Computed values

[DFT (PBEsol)] Ta3Nb2Te4 (Cm): mean bond length at the Nb site for 7-fold coordination = 2.871 Å, mean bond length at the Ta site for 7-fold coordination = 2.830 Å